compound & space group & case & method & remark & result \\
\hline
product complex of the gas-phase protolysis Sc(MeCp)3 + CH3OH → Sc(CH3O)(MeCp)2 + MeCpH & - & singlet; MeCpH: 1-methylcyclopentadiene & ωB97M-V//ωB97X-D3(BJ) & not checked against measurements & ΔH_298 with respect to the isolated reactants -94.8 kJ mol⁻¹ \\
amorphous gallium zinc oxide with an atomic Ga:Zn ratio of 2:1 & - & O atom (neighbours Ga at 1.87 Å (which has 3 O), Zn at 1.87 Å (4 O), Zn at 1.96 Å (4 O); 3.17 Å from the defect) at an O vacancy holding one H (charge 0; as H on metal; the missing O was bonded to 3 Ga; nearest metals Ga at 1.7 Å, Ga at 2.0 Å, Ga at 2.0 Å, Zn at 3.5 Å and Ga at 3.5 Å) & r2SCAN meta-GGA & not checked against measurements; a learned potential made the glass; this form is never the stable one in HSE06 & isotropic hyperfine interaction constant of the ¹⁷O nucleus -70.2 MHz; ¹⁷O HFC tensor principal value of least magnitude -56.5 MHz; intermediate-magnitude principal component of the oxygen-17 hyperfine interaction -56.6 MHz; principal value of A(¹⁷O) with the largest magnitude -97.5 MHz \\
Zr-substituted 2H-WS2 (P63/mmc, 4.17% of W replaced, N_Zr = 7.7×10²⁰ cm⁻³) & - & bulk layered material, ordered neutral dopants, lattice constants fixed at pristine r2SCAN+rVV10 values, SOC neglected & LAK on r2SCAN+rVV10 geometries & not checked against measurements; its carriers just fill a band of the ordered array, and might be free in a random alloy & dopant-induced shift of the lowest CBM sublevel -0.033 eV; unfolding weight of the lowest-energy CBM sublevel 19 %; energy shift on doping of the second-lowest component of the split conduction band minimum 0.029 eV; Bloch spectral weight of the next-to-lowest level of the split CB edge 35 %; shift ΔE of the third-lowest CBM-derived level upon doping 0.098 eV; spectral weight of the third-lowest level into which the conduction band edge splits 40 % \\
Ni2Si & Pnma & Na on Si's site & RPBE on r2SCAN geometries & not checked against measurements & defect formation energy of dissolved Na, chemical potentials fixed by bulk Na and bulk Si 2.94 eV \\
a-SiOCN containing 11 at.% H (Si40O40N18C10H14 cell) & - & reaction Si-C + H2S → Si-SH + H-C of one molecule with one Si-C bond, one typical site, d(Si–C) = 1.86 Å, ∠Si–C–X = 109°, 110° and 112° to this bond, attacked Si coordination 2 O + 1 N + 1 C, leaving C coordination 2 H + 2 Si & r2SCAN on r2SCAN+rVV10 geometries & the same calculation in r2SCAN+rVV10 missed its lab check on reaction energies; the glass is a bond-switching model & Δ_rE relative to the infinitely separated molecule and glass, negative if exoergic 0.43 eV \\
nitrided SiO2 on the polar faces of 4H-SiC & - & C atom (bonded to 4 Si at 1.81 to 1.98 Å; 2.8 Å from the defect's centre; 1.3 Å into the 4H-SiC from the interface at the Si face (0001) of 4H-SiC) at interstitial H (charge +1; 1.5 Å into the amorphous SiO2 from the interface at the Si face (0001) of 4H-SiC) in a stack & HSE06 hybrid DFT & one small model of the interface; includes a wider rearrangement of the stack; atoms move off their sites & IAO-derived net atomic charge q(C) in the ground state -1.04 e \\
chlorine-terminated Ge(001)-2×1 surface & - & reaction Si2H6(g) + Cl* → SiH3* + SiH3Cl(g) (exchange with a surface group; the two bonds swap partners) at a surface Ge atom, 2.56 nm² simulation cell & transition-state theory on ωB97M-V//r2SCAN+rVV10 & not checked against measurements & common logarithm of the barrier-crossing frequency per free site, in s⁻¹, from the gas at 1 Torr and 300 °C -14.2; common logarithm of the barrier-crossing frequency per free site, in s⁻¹, from the gas at 1 Torr and 400 °C -11.9; common logarithm of the barrier-crossing frequency per free site, in s⁻¹, from the gas at 1 Torr and 500 °C -10.1; log10 of the surface reaction rate constant in s⁻¹, starting from the adsorbed state, at 300 °C -6.2; log10 of the surface reaction rate constant in s⁻¹, starting from the adsorbed state, at 400 °C -3.6; log10 of the surface reaction rate constant in s⁻¹, starting from the adsorbed state, at 500 °C -1.7 \\
an O vacancy in amorphous In-Ga-Zn oxide (In:Ga:Zn = 5:1:3) & - & 168-atom sample no. 2 & r2SCAN meta-GGA & a learned potential made the glass; not checked against measurements; corrected for the glass's own relaxation & E_m (long-range, from the deepest site), q = +2 1.35 eV \\